Computed values

Ca2ScRh4As3 (P-4m2), (001) surface, ending in Ca over Rh by r2SCAN meta-GGA → work function 2.76 eV
D022 Pd3Ta(001) slab, terminated by a half layer of Pd over TaPd by r2SCAN meta-GGA → scalar surface stress ½ Tr f (positive if tensile) 2.6 N/m